Within HSE06, BiInO3 (Pna21) is found to have a net magnetic moment of 0.00 μB/atom.
Cs₇AsTe₂ (P6₃/mmc, no. 194) was studied in HSE06, where its theoretical least direct gap equals 1.30 eV and its theoretical band gap with spin-orbit coupling equals 0.73 eV.
A Vac_O⁰ center in Sr₈MgAl₃Nb₄O₂₄ (Pm3̄m, no. 221) was studied in r²SCAN, where its change of the net moment by a vacancy equals 0.00 μB.
Within r2SCAN+rVV10, Hf₁₀Ta₂Be₄CdSi₈Te₄ (C2/m, no. 12) is found to have a bulk modulus of 68 GPa.
Interstitial He in Ca(O2)2 (I4/mmm) was studied in r²SCAN, where its change of the cell's net moment with one He atom added equals 0.00 μB.
Within r2SCAN+rVV10, Hf₂BBi (P6₃/mmc, no. 194) is found to have a formation energy of -0.59 eV/atom.
ordered Hf₀.₅Zr₀.₅N (P6₃/mmc, no. 194) was studied in r²SCAN, where its bulk modulus equals 263 GPa.
V2WAu2C2 (P63/mmc) was studied in r²SCAN, where its formation energy equals -0.22 eV/atom.
The (021) surface of Mg3MnO4 (Cmmm) was studied in r2SCAN+U, where its surface energy equals 0.97 J/m2.
AlTa₃N₄ (P6₃/mmc, no. 194) was studied in r²SCAN, where its shear modulus equals 253 GPa and its Young's modulus equals 608 GPa.
Within r²SCAN, HfFeAl (P6̄2m, no. 189) is found to have a spin polarisation of the current, negative for the minority spin of 20 %, a lowest plasma frequency of any direction of 2.54 eV, a highest plasma frequency of any direction of 2.79 eV, a resistivity times mean free path of 17.5 10⁻¹⁶ Ω m², a resistivity times mean free path, along the best axis of 15.3 10⁻¹⁶ Ω m² and a resistivity times mean free path, along the worst axis of 18.9 10⁻¹⁶ Ω m².
Within r2SCAN+U, NiTi(PO4)2 (R3) is found to have a bulk modulus of 143 GPa.
ThO (Fm3̄m, no. 225) was studied in r2SCAN+rVV10, for its lowest face, where its surface energy equals 1.45 J/m² and its work function equals 3.48 eV.
LuBiS3 (P213) was studied in r2SCAN+rVV10, where its volume equals 25.5 Å³/atom.
A (201)-oriented surface of HfSn₃O₈ (P2/m, no. 10) was studied in r²SCAN, where its surface energy equals 1.43 J/m2.
Within r²SCAN, Sr₃V₂O₈ (R3̄, no. 148) is found to have a mean surface energy of the equilibrium shape of 0.74 J/m², a share of the equilibrium shape on its main form of face of 41 %, a flatness of the equilibrium shape of 1.06, an elongation of the equilibrium shape of 1, a sphericity of the equilibrium shape of 0.95 and a formation energy of a 5 nm particle of -3.044 eV per atom.
Ca8Sn2Te9 (R-3m) was studied in r²SCAN, where its formation energy equals -1.61 eV/atom.
NaBi₃O₈ (Cmmm, no. 65) was studied in r2SCAN+rVV10, where its net magnetic moment equals 0.00 μB/atom.
AgRhS₂ (R3̄m, no. 166) was studied in HSE06, where its volume equals 19.3 Å³/atom.
ThCo3 (Cmcm) was studied in r²SCAN, where its volume equals 16.7 Å³/atom.
Ba₂CuNb₃O₁₀ (P4/mmm, no. 123) was studied in r²SCAN, where its formation energy equals -2.83 eV/atom.
La₂CoSi (R3m, no. 160) was studied in r2SCAN+rVV10, where its net magnetic moment equals 0.00 μB/atom.
Within r2SCAN+rVV10, MgAl₂GeAs₄ (Pmn2₁, no. 31) is found to have a shear modulus of 35 GPa and a Young's modulus of 90 GPa.
Within r²SCAN, Sc₁₂V₈C₁₉ (R3̄m, no. 166) is found to have a formation energy of -0.64 eV/atom.
Within r2SCAN+rVV10, a (100)-oriented surface of Tl₂CuVSe₄ (C2, no. 5) is found to have a surface energy of 0.30 J/m2.
Zn₇GeRuMo₁₅O₅₆ (P1, no. 1) was studied in r²SCAN (remark: the magnetic order is undecided), where its net magnetic moment equals 0.03 μB/atom.
minium (Pb₃O₄) was studied in HSE06, where its theoretical band gap equals 2.09 eV. In experiments on it, the band gap is 2.1 eV (n-type).
Within r2SCAN+rVV10, CdZnS2 (I-42d) is found to have a volume of 22.0 Å³/atom.
Within HSE06, LiGaO2 (Pnma) is found to have a theoretical least direct gap of 5.62 eV. When LiGaO2 (Pna21) is measured, the band gap is 5.2 eV.
TlSc₁₃Te₂₀ (C2/m, no. 12) was studied in r2SCAN+rVV10, where its volume equals 31.4 Å³/atom.
Within the study of a defect (r2SCAN, along one configuration coordinate), a P_S center in LiZn₂AlS₄ (Pmn2₁, no. 31) is found to have a room-temperature width of the acceptor's emission band of 0.45 eV and a defect's Huang-Rhys factor of 17.2.
Within r2SCAN+rVV10, Ga₂P₂HF (Pmn2₁, no. 31) is found to have a net magnetic moment of 0.00 μB/atom.